r2SCAN meta-GGA gives Sr2La6O9 (R-3m) (remark: the magnetic order is undecided) a largest site-resolved magnetic moment of 0.09 Bohr magnetons, a net magnetization of 0.05 T and a magnitude of the spin polarization at the Fermi level of 41 %. r2SCAN meta-GGA predicts that a (10-12) slab of HfMoC2 (P6_3/mmc) has a surface energy σ of 2.7 J m-2.